DFT results

## bilayer of GaSe-type GaInSe2 (Se-In-Ga-Se from the bottom) on ZrSe2 with its upper layer shifted 5/6 of the cell's long diagonal from AbC CbbC stacking, letters from the bottom, anions uppercase, strained to a common lattice, AbC AccA reached at 1/3
r²SCAN+rVV10 results
remark: not checked against measurements
energy relative to AbC AccA stacking: 50.21 meV per unit cell
interlayer spacing between the facing atomic planes: 3.507 Å
electrostatic potential step (vacuum above minus below): 345.1 mV